| Compound | Symmetry | Functional | Result |
|---|---|---|---|
| Sr2Cu4GeSb3 | P-4m2, tetragonal | DFT (r2SCAN) | absolute value of eQV_zz/h at the germanium nucleus 80.4 MHz; highest ν_NQR(Ge) 13.4 MHz |
| HfCo6Ge6 | P6/mmm, hexagonal | DFT (r2SCAN) | Im ε_inter at ħω = 0.5 eV 54; Im ε_inter at ħω = 0.75 eV 31; Im ε_inter at ħω = 1 eV 28; Im ε_inter at ħω = 1.25 eV 32; Im ε_inter at ħω = 1.5 eV 21; Im ε_inter at ħω = 2 eV 18 |